Compound; System; Functional; Remark; min. F-Al bond length (to surface) [angstrom]; Longest F–Al(surf) bond length [angstrom]; Δz above the uppermost heavy atom of the adsorbate-free surface [angstrom]
AlN(0001) with 75% F coverage relative to the top-layer Al sites; F atom (bonded to 2 Al of the surface) of reacted CF2 (split into C (on Al and N) and 2 × F (on Al)), 1.00 nm⁻² coverage; r²SCAN+rVV10; "the slab has an unscreened polarization field; other products may be lower"; 1.81; 1.87; -2.6